Simulation summary

With PBEsol, we obtain for Cr on Ti's site in rock-salt TiN (Fm-3m) (remark: not checked against measurements) a principal value of the isotropic elastic dipole tensor, P (positive = expansive) of -3.5 eV.
Calculations on an N atom (in C8H24N4Ta; bonded to 2 C and Ta; one of 3 alike) of reacted Ta(NMe2)5 (split into C8H24N4Ta (on Mo and O) and C2H6N (on Mo)) on Mo(110)-(2×1) with 0.5 ML of O in threefold hollow sites (coverage 0.89 × 10¹⁴ cm⁻²) with r2SCAN ΔSCF on r2SCAN+rVV10 geometries (remark: not checked against measurements; other products may be lower) yield an initial-state part of the N 1s shift (relative to N bonded to 2 C and Ta in gaseous Ta(NMe2)5, the mean over its unlike such atoms, after adding the adsorbate-free surface's work function) of 2.43 eV.
With ωB97M-V/SMD//B3LYP-D4, we obtain for aqueous In-O scission with H2SO4 as the etching species (In(OH)2(H2O)-OIn(OH)2(H2O) cluster for In2O3) (microsolvated by 3 additional H2O, c(preassociated etchant) = 1 mol/L, entering ligand first adds to the metal center) (remark: this method missed its lab check; includes the metal's uptake of water; the metal may hold too few waters; forms with a further bridge, which can be much lower, were left out) a relative Gibbs energy of the pre-reactive complex (25 °C, separated reactants as zero) of -125.4 kJ/mol, a ΔG_TS1 relative to the sum of the isolated reactants (In–O bond making, T = 25 °C) of -113.2 kJ/mol, a Gibbs free energy of the first intermediate (bond intact, new non-water ligand on the metal) relative to the separated reactants at 25 °C of -160.1 kJ/mol, a free energy at 25 °C of the second activated complex (2 hydrogen transfers) relative to the sum of the individual reactant free energies of -113.4 kJ/mol, a free energy of intermediate 2, with the bond unbroken and a new non-aqua ligand on the metal centre, relative to the isolated reactants at 25 °C of -118.4 kJ/mol and a free energy of the third transition state (In-O bond breaking) with respect to the isolated reactants at 25 °C of -99.2 kJ/mol.
With ωB97M-V with measured sublimation enthalpies and rev-vdW-DF2's formation energy of the solid, we obtain for the reaction 3 IrCl(CO)3(g) + 13/2 SiH3N(CH3)2(g) → Ir3Si5(s) + 13/2 CH3NCH2(g) + 3/2 SiCl2(g) + 9 CO(g) + 13 H2(g) (remark: this method missed its lab check) a reaction enthalpy at 298 K of 6.62 eV.
With PBE0-D3(BJ)//ωB97X-D3(BJ), we obtain for the gas-phase dissociative ionization e⁻ + SiF3(NMe2) → SiF3⁺ + NMe2 + 2 e⁻ (remark: not checked against measurements) a thermochemical onset at 0 K of 13.55 eV.
Calculations on a surface O atom (bonded to 5 Al; 2.2 Å below the adsorbate-free surface's top heavy atom; one of 2 alike) beside reacted HCOOH (split into CHO2 (on Al) and H (on O)) on clean α-Al2O3(0001) slab (coverage 0.73 × 10¹⁴ cm⁻²) with HSE06 ΔSCF on r2SCAN+rVV10 geometries (remark: other products may be lower) yield an O 1s binding energy (referenced to the vacuum level of the adsorbate-free surface, calibrated to one measured line) of 535.58 eV and an O 1s CLS relative to the substrate component of 0.35 eV.
With r²SCAN, we obtain for an O atom (bonded to 1 In, 1 Ga and 1 Zn; 3.01 Å from the defect) at an O vacancy (charge 0; the missing O was bonded to 2 Ga and 1 Zn; nearest metals Ga at 1.5 Å, Ga at 1.6 Å, Zn at 2.1 Å, Zn at 3.4 Å and Ga at 3.5 Å) in amorphous 1:2:1 indium-gallium-zinc oxide (remark: not checked against measurements; a learned potential made the glass; with the core hole its sign may differ) an initial-state O 1s core-level binding energy shift relative to the O average in the defect-free film of -0.37 eV and a defect-induced initial-state shift in the O 1s binding energy of the same atom of 0.17 eV.
With RPBE, we obtain for the Σ5 (210)[001] symmetric tilt grain boundary in β-Sn (remark: not checked against measurements) a W_sep of 0.50 J/m2.
With RPBE//rev-vdW-DF2, we obtain for CH3NC* dissociation into CH3N* and C* on the Al-terminated RuAl(100) surface (remark: not checked against measurements) a reaction energy for separately adsorbed reactants and products of 0.46 eV.
Calculations on the band of the O-H stretch of OH bonded to Hf (one mode per cell) at the reacting site before the step O-H* + ZnEt2 → O-ZnEt* + C2H6 on (-111) facet of monoclinic HfO2 hydroxylated to 2.3 terminal and 2.3 bridging OH sites per nm² (supercell cross-section 1.3 nm²) with r2SCAN+rVV10 yield an avg. bond length (stretching bonds) of 0.961 Å and a longitudinal Cartesian force constant between the bonded atoms of 49.7 eV/Å².
Calculations on the reaction Cu(hfac)* + H* → Cu* + Hhfac* on Al-terminated θ-CuAl2(001) (Hhfac: hexafluoroacetylacetone (enol), hfac: hexafluoroacetylacetonate) with harmonic transition-state theory on RPBE//rev-vdW-DF2 (remark: the surface itself rearranges; a lower path, on which other bonds change too, may exist) yield a lg(k_rev/s⁻¹) at 300 °C, site-normalised, unit coverages of 5.2.
With HSE06 on r2SCAN geometries, we obtain for an In atom (bonded to 5 O; to 6 O without the defect; 2.44 Å from the defect) at an O vacancy holding one H (charge +1; as H on metal; the missing O was bonded to 3 In and 1 Ga; nearest metals Ga at 2.0 Å, In at 2.3 Å, In at 2.4 Å, In at 2.5 Å and In at 2.9 Å) in amorphous In-Ga-Zn oxide (In:Ga:Zn = 3:1:1) (remark: such values missed their lab check, which had only other elements; a learned potential made the glass) a ¹¹⁵In C_Q of 210 MHz.
With collision-limit rate theory on PBE0-D3(BJ)//ωB97X-D3(BJ), we obtain for the gas-phase protolysis Ni(acac)2 + CH3OH → Ni(CH3O)(acac) + Hacac (Hacac: acetylacetone (enol), acac: acetylacetonate) (remark: the same calculation in ωB97M-V missed its lab check on rates; no saddle was found, and the real rate may be far lower; a ground state's spin is unsure) an upper-bound log₁₀[k∞(100 °C)/(cm³ molec⁻¹ s⁻¹)] of -22.0, an upper-bound log₁₀[k∞(200 °C)/(cm³ molec⁻¹ s⁻¹)] of -19.0, an upper-bound log₁₀[k∞(300 °C)/(cm³ molec⁻¹ s⁻¹)] of -17.0 and an upper-bound log₁₀[k∞(400 °C)/(cm³ molec⁻¹ s⁻¹)] of -15.6.
With r2SCAN+rVV10, we obtain for polar orthorhombic (space group No. 29) ZrO2 co-substituted with Y (6.25% of cation sites) and Ga (6.25% of cation sites) plus compensating O-site vacancies (3.12% of O sites) (zero stress, one Zr28Y2Ga2O62 special quasirandom structure (SQS)) (remark: not checked against measurements) an average high-frequency dielectric constant ε∞ of 4.89.
Calculations on a C atom (in C9H24NO3Si, which has no bond to the surface; bonded to 2 H, O and C; 4.1 Å above the adsorbate-free surface's top heavy atom; one of 2 alike) of reacted (3-aminopropyl)triethoxysilane (turned into C9H24NO3Si (with H from the slab, with no bond to the surface)) on Ru(0001) slab with H adatoms in threefold fcc sites at full monolayer coverage (coverage 0.63 × 10¹⁴ cm⁻²) with PBEsol ΔSCF on r2SCAN+rVV10 geometries (remark: not checked against measurements; other products may be lower; the hole is probably overscreened in this small cell) yield a core-level C 1s binding-energy shift (relative to C bonded to 2 H, O and C in gaseous APTES, after adding the adsorbate-free surface's work function) of 0.35 eV.
Calculations on the gas-phase dissociative ionization e⁻ + EtC≡CEt → CH3CH2CC + C2H5⁺ + 2 e⁻ (parent molecule: 3-hexyne) with CCSD(T)//ωB97X-D3(BJ) yield a thermochemical onset at 0 K of 13.38 eV.
With ωB97M-V/SMD//B3LYP-D4, we obtain for the aqueous cleavage of the Si-F bond of Si(OSiH3)2(OH)-F (a cluster model of fluorinated SiO2) by water (3 further explicit waters, in pure water, associative path) (remark: this method missed its lab check) a relative Gibbs energy of the post-reaction complex (25 °C, separated reactants as zero) of 30.2 kJ/mol.
With r²SCAN, we obtain for the recoil ejection of Ga(OH) from the surface of rearranged form of amorphous InGaZnO4 with OH (Ga(OH) recoiling as a unit along the outward normal, bound to the surface by 3 Ga–O bonds, its Ga initially 2.48 Å below the uppermost atom, 1.16 nm² supercell at 0 K) (remark: not checked against measurements; a learned potential made the glass) a frozen-geometry removal energy E_rem of neutral Ga(OH) of 8.78 eV.
Calculations on the aqueous conversion of [Ag(H2O)5]⁺ (trigonal bipyramidal, singlet) to [Ag(H2O)2]⁺ (linear, singlet) (water gained or lost referenced to the liquid) with r2SCAN-D4/SMD//B3LYP-D4 with no outer waters (remark: not checked against measurements; a structure keeps a stray imaginary mode) yield a ΔG° at 25 °C of 3.2 kJ/mol.
With rev-vdW-DF2, we obtain for the band of the antisymmetric C-H stretch of CH3 bonded to N (the higher in wavenumber of 2 such; 3 modes per cell) at the reacting site after the step Si-H* + Hf(NMe2)4 → Si-Hf(NMe2)3* + HNMe2 on dimerized 2×1 (100) surface of Si0.5Ge0.5 with one hydrogen atom chemisorbed on each dimer atom (supercell cross-section 1.2 nm²) (remark: one random arrangement of the alloy; the product may have lower forms) an intensity-weighted ⟨ν̃_harm⟩ of 3001 1/cm.
With r2SCAN with semicore states, we obtain for an O atom (bonded to 3 In and 1 Zn at 2.05 to 2.28 Å) in amorphous indium-zinc oxide (5:1 In:Zn) (melt-quench model no. 2, without defects) (remark: such values missed their lab check; a learned potential made the glass) a ¹⁷O quadrupole coupling C_Q (eQV_zz/h) of 3.15 MHz.
With ωB97X-D3(BJ), we obtain for the transition state of the gas-phase silylation Ta(N(CH3)2)5 + SiH4 → Ta(N(CH3)2)4(SiH3) + HN(CH3)2 (on the singlet potential energy surface) a length of the forming H–N bond of 1.40 Å and a MBO of the forming H–N bond of 0.29.
With r2SCAN ΔSCF, we obtain for an In atom (with a share of the trapped electrons; neighbours O at 2.11, 2.11, 2.14 and 2.33 Å; nearest metal In at 3.01 Å; 2.08 Å from the defect) at an O vacancy (charge 0; the missing O was bonded to 4 In; nearest metals In at 1.9 Å, In at 2.1 Å, In at 2.3 Å, In at 2.3 Å and In at 3.4 Å) in amorphous In-Ga-Zn oxide (In:Ga:Zn = 10:1:1) (remark: not checked against measurements; a learned potential made the glass) an In 3d BE shift vs. mean In BE of the defect-free film of -0.14 eV.
With r2SCAN + a Boltzmann size-effect model, we obtain for LaPd (Cmcm) ((001) top surface, current along [100], single crystal with fully diffuse surfaces) (remark: not checked against measurements; its bulk resistivity comes from a calculation that missed its lab check) a resistivity of a 5 nm wide square wire at 295 K of 42.3 μΩ·cm, a resistivity of a 10 nm wide square wire at 295 K of 32.5 μΩ·cm and a resistivity of a 20 nm wide square wire at 295 K of 27.7 μΩ·cm.
With r²SCAN, we obtain for an O vacancy (charge +1; the missing O was bonded to 3 In; nearest metals In at 1.5 Å, In at 1.9 Å, In at 3.4 Å, Zn at 3.5 Å and In at 3.5 Å) in amorphous In-Zn oxide (In:Zn = 2:1) (remark: not checked against measurements; a learned potential made the glass; it may ionize in a larger cell; this form is never the stable one in HSE06) a square root of the second central moment of the full EPR spectrum due to In, Ga and H hyperfine interactions of 239.1 mT, a second-moment width √M2 of the full In, Ga and H ESR hyperfine envelope omitting the nucleus with the largest share of M2 of 87.7 mT and an effective fraction of the ~170-atom cell over which the spin is delocalised (participation ratio) of 0.070.
Calculations on the reaction O-H* + RuO4 → O-RuO3(OH)* on amorphous Si2N2O with 1.7 NH2, 3.4 OH and 3.4 NH per nm² (1.18 nm² cell) with r2SCAN+rVV10 (remark: one patch of a glass that a learned potential made; the slab has a lower form) yield a Bader charge on the reacting H atom in the transition state of 0.64 e and a Bader charge on the reacting Ru atom in the transition state of 2.39 e.
Calculations on a Cl atom (in Cl5W; bonded to W) of reacted WCl6 (split into Cl5W (on Ir) and Cl (on Ir)) on bare Ir(111) slab (coverage 0.98 × 10¹⁴ cm⁻²) with RPBE ΔSCF on r2SCAN+rVV10 geometries (remark: its lab check passed, but had no case like this; other products may be lower; a charge-transfer final state, so the main line may lie higher) yield a BE(Cl 2p3/2) relative to the Fermi edge with single-line experimental calibration of 197.78 eV.
Calculations on the Σ21 (541)[-111] symmetric tilt grain boundary in fcc Ag with PBEsol + Landauer transport (remark: the same calculation in r2SCAN missed its lab check) yield a Sharvin-corrected specific resistance of 0.111 fΩ m², an average probability of electron reflection of 9.02 % and a ballistic Landauer conductance per unit area of 0.8151 ×10¹⁵ S/m².
Calculations on a surface Ge atom (bonded to 3 Ge, and to Mo of the adsorbate; level with the adsorbate-free surface's top heavy atom) beside the adsorbed product of the step Ge-H* + MoO2Cl2 → Ge-MoO2Cl* + HCl on Ge(100)-(2×1), with one H on each dimer atom (coverage 0.78 per nm²) with HSE06 ΔSCF on r2SCAN+rVV10 geometries (remark: its lab check passed, but had no case like this; a 3p hole stands in for the 3d one; the product may have lower forms) yield a Ge 3d5/2 binding energy (referenced to the vacuum level of the adsorbate-free surface, calibrated to one measured line) of 33.72 eV and a Ge 3d5/2 CLS relative to the substrate component of 0.02 eV.
With HSE06, we obtain for substitutional Re on the Si site in α-quartz SiO2 (total magnetic moment 1 μB for q = 0 and 2 μB for q = -1, metastable configuration at q = -1) (remark: such energies were too low in their lab check) a vertical emission energy for radiative capture of an electron by the defect in charge state 0 of 0.52 eV, a vertical photoionisation energy for electron release from charge state -1 of 3.37 eV, a vertical photoluminescence energy for hole capture at charge -1 of 4.45 eV and a vertical optical ionization energy, hole to the valence band, initial charge state 0 of 7.30 eV.
Calculations on a C interstitial defect in diamond cubic Si (q = +1, 1 unpaired spin) with r²SCAN yield a nearest-neighbor C–Si distance of 1.76 Å, a spring constant for stretching between carbon and the closest silicon atom of 20.9 eV/Å², a C–Si distance (2nd to 3rd nearest Si atoms) of 1.85 Å and a radial force constant kr between C and each of the 2nd to 3rd closest neighbouring Si atoms of 12.9 eV/Å².
With r2SCAN on HSE06 geometries, we obtain for a complex of a H interstitial defect and substitutional C on the N site in β-Si3N4 (charge -1, spin 1/2, on the N site with 3 Si at a mean 1.74 Å, about Cs symmetry, nucleus: C with 1 H at 1.11 Å and 3 Si at 1.82 Å, part of the defect, 3.66 Å from the atom with the most spin) (remark: this charge is never the stable one) a ∫(ρ↑ − ρ↓) dV over the atom's Voronoi cell of 0.017 electrons.